Simulation summary

[PET-OMat-S (machine-learned potential)] MoO6Y2 [I-42m]: elastic constant C44 = 40.62 GPa, Poisson's ratio (Hill average) = 0.336, longitudinal speed of sound in a polycrystal = 6.161 km/s, transverse speed of sound in a polycrystal = 3.066 km/s, elastic Debye temperature = 420.7 K
[MACE-MPA-0 (machine-learned potential)] BaRh [P63/mmc]: elastic constant C44 = 9.55 GPa, Poisson's ratio (Hill average) = 0.343, longitudinal speed of sound in a polycrystal = 3.094 km/s, transverse speed of sound in a polycrystal = 1.513 km/s, elastic Debye temperature = 160.2 K
[PBEsol] Cd2S3SeZn2 [Cmm2]: lowest optical phonon at the zone centre (negative if imaginary) = 51.36 cm⁻¹
[HSE06] Ti3STe5 [P3m1], on the lattice of Hf3STe5: calculated band gap = 0.0 eV
[PET-MAD-S 1.6 (machine-learned potential)] SeZr2 [P63/mmc], +1.5% biaxial strain parallel to (11-20): lowest optical phonon at the zone centre (negative if imaginary) = 65.67 cm⁻¹
[PET-OMAD-S (machine-learned potential)] Ni5Zr [Cmmm], +1.6% uniaxial deformation along [010] (remark: without LO-TO splitting): top optical phonon = 261 cm⁻¹
[PET-OMat-S (machine-learned potential)] Br3FK2V [Immm] (remark: not the ground state): bulk modulus = 24 GPa
[r2SCAN+rVV10] ClF5O2W2 [C2/m]: density = 6.359 g/cm³, mean distance to the nearest neighbour = 1.934 Å, lattice constant a = 5.796 Å, lattice constant c = 5.760 Å, β of the conventional cell = 95.73 °, mean distance from F to its nearest neighbour = 1.900 Å
[r2SCAN] Br2ClI3K2Zr [Cm]: mean distance from K to its 10 nearest neighbours = 3.795 Å
[PBEsol] Y2LuGaN [P4/mmm]: energy of formation = -1.1 eV per atom
[MN15-L] LaNiO2 [P4/mmm], -3% biaxial strain parallel to (100): calculated band gap = 0.0 eV
[r2SCAN] NiCu2Sn4 [C2/m]: lowest optical phonon at the zone centre (negative if imaginary) = 74.11 cm⁻¹